Simulation summary

With r2SCAN, we obtain for Ir<sub>21</sub>B<sub>6</sub>Sn<sub>2</sub> (Fm-3m, cubic) (20 GPa) a calculated band gap of 0.00 eV.
With HSE06, we obtain for Hg<sub>6</sub>Se<sub>5</sub>Te (P-3m1, trigonal) (constrained to the Sn<sub>6</sub>Se<sub>5</sub>Te lattice) a calculated band gap of 0.00 eV.
With HSEsol, we obtain for Cu<sub>2</sub>ZnSi<sub>2</sub> (C2/m, monoclinic) (biaxially strained by +1% in the (001) plane) a calculated band gap of 0.00 eV.
Calculations on Ta<sub>2</sub>MoS<sub>4</sub>Se<sub>2</sub> (P-6m2, hexagonal) (biaxially strained by +3% in the (0001) plane) with TM yield a calculated band gap of 0.00 eV.
With HISS+SOC, we obtain for Zr<sub>3</sub>TiV<sub>2</sub>Ge<sub>4</sub> (Amm2, orthorhombic) a calculated band gap of 0.00 eV.
Calculations on Sr<sub>3</sub>Cd<sub>2</sub>O<sub>5</sub> (Immm, orthorhombic) with HSE06 yield a calculated band gap of 0.98 eV.
Calculations on SrAg<sub>2</sub>SiS<sub>3</sub>Se (P1, triclinic) with HSE06 yield a calculated band gap of 1.57 eV.
Calculations on ScPd<sub>2</sub>Sb (P6<sub>3</sub>/mmc, hexagonal) with HSE06 yield a calculated band gap of 0.00 eV.
With r2SCAN, we obtain for Ge<sub>7</sub>C (P-43m, cubic) (+1.6% (111) biaxial strain, out-of-plane dimension fixed) a calculated band gap of 0.00 eV.
With r2SCAN, we obtain for Ti<sub>2</sub>InN (R3m, rhombohedral) (-4.5% (11-20) biaxial strain, out-of-plane dimension fixed) a calculated band gap of 0.00 eV. Measurements on unstrained Ti2InN (Cr2AlC type, P63/mmc) find a band gap of 0 eV (a metal, no gap).
With DSH, we obtain for Cu<sub>2</sub>AgInTiSe<sub>4</sub> (P-42m, tetragonal) a calculated band gap of 2.28 eV.
With evGW0@r2SCAN, we obtain for BaSrTi2Sn4O12 (I4mm) a calculated band gap of 3.27 eV.
Calculations on Mn<sub>3</sub>FeCo<sub>2</sub>Ni<sub>6</sub> (Pmm2, orthorhombic) (biaxially strained by -1% in the (001) plane) with HISS yield a calculated band gap of 0.00 eV.
Calculations on ZrSe<sub>2</sub>O<sub>6</sub> (P-3m1, trigonal) (+3% (0001) biaxial strain, out-of-plane dimension fixed) with r2SCAN+D3(BJ) yield a calculated band gap of 4.25 eV.
With BLYP, we obtain for chalcopyrite copper aluminum ditelluride a calculated band gap of 1.32 eV. Experiment gives it a band gap of 2.06 eV.
Calculations on PbSnMg<sub>2</sub>Se<sub>4</sub> (R3m, rhombohedral) with GW (G0W0 from r2SCAN) yield a calculated band gap of 0.78 eV.